compound & system & functional & remark & defect-induced initial-state C 1s CLS of a single atom at 2.9 Å from the centre of the defect [eV] & defect-induced initial-state C 1s CLS of a single atom at 3.0 Å from the centre of the defect [eV] & defect-induced initial-state O 1s CLS of a single atom at 3.1 Å from the centre of the defect [eV] & defect-induced initial-state O 1s CLS of a single atom at 3.2 Å from the centre of the defect [eV] & defect-induced O 1s core-level binding energy shift (initial-state approximation, mean of 2 atoms at 3.3 Å from the defect centre) [eV] & defect-induced initial-state Si 2p CLS of a single atom at 3.4 Å from the centre of the defect [eV] \\
\hline
SiO₂/4H-SiC (polar faces) & O vacancy with added F (charge +1; 0.9 Å into the amorphous SiO2 from the interface at the Si face (0001) of 4H-SiC; nearest its centre are F at 0.0 Å, Si at 1.7 Å and Si at 1.8 Å) in a stack & PBEsol on HSE06 geometries & atoms' shifts narrowly missed their lab check; one small model of the interface & 0.72 & 0.72 & 0.47 & 0.45 & 0.46 & 0.45 \\